1. Sc-Fe-Bi compound Sc5Fe2Bi in P4/mmm: r2SCAN shear modulus μ 41 GPa, modulus of elasticity 102 GPa
2. Ir-Be-Zn-Ga compound Ir4BeZn2Ga in P4/mmm: PBEsol shear modulus μ 103 GPa, modulus of elasticity 271 GPa
3. FeLiSi2O6 in P4_3: r2SCAN+U shear modulus μ 31 GPa, modulus of elasticity 79 GPa
4. Ca-Au-Pb compound Ca4Au3Pb in P4/mmm: PBEsol shear modulus μ 24 GPa, modulus of elasticity 62 GPa